Na2CdGeO4 [I-4] was studied in hybrid DFT (HSE06), where its computed smallest direct gap equals 3.977 eV. Within DFT (r2SCAN), Zr4NiGaN2 [P-6m2] (biaxial ε_∥ = -0.75%, (0001) plane) is found to have a strain normal to the (0001) plane of 0.787 %. C14H10In2Cl4O4 [P-1] was studied in rVV10 (remark: doubtful: it relaxed to a cell whose proportions differ from the given one's by over 8%), where its bulk modulus equals 14 GPa. Within hybrid DFT (HSE06), fergusonite lutetium niobate [C2/c] (-2% [010] uniaxial strain) is found to have a longest distance from O to its first shell of neighbours of 1.912 Å and a mean transverse strain of 0.410 %. Within PBEsol+DMFT, Ca3NbFe2S9 [P-3m1] (in the Sr3NbFe2S9 lattice) is found to have a largest lasting moment of a d shell in the paramagnet of 2.694 μB and a largest instantaneous moment of a d shell of 2.926 μB. Within r²SCAN+rVV10, SrAsH [R3m] (biaxial ε_∥ = +1.5%, (0001) plane) is found to have a mean electron effective mass of 0.38 m_e. ScPb2TaO6 [P4/mmm] (external pressure of 4 GPa) was studied in DFT-PBEsol, where its computed smallest direct gap equals 1.909 eV. Within GAM, Sr2AlNbO6 [Fm-3m] is found to have a volume of 12.2 Å³/atom. Ag2B [Immm] (external pressure of 4 GPa) was studied in DFT (r2SCAN), where its volume equals 14.2 Å³/atom. Within hybrid DFT (HSE06), TiTe [P-6m2] is found to have a formation energy of -0.73 eV/atom. C6Al2Cl10N2S4 [P-1] (external pressure of 2 GPa) was studied in r²SCAN+D3(BJ), where its longest distance from N to its first shell of neighbours equals 1.338 Å and its change in volume equals -10.46 %. Within SOGGA11, Ca2SnSiP4 [I-4] (remark: doubtful: it relaxed to a cell whose proportions differ from the given one's by over 8%) is found to have a mean electron effective mass of 2.87 m_e.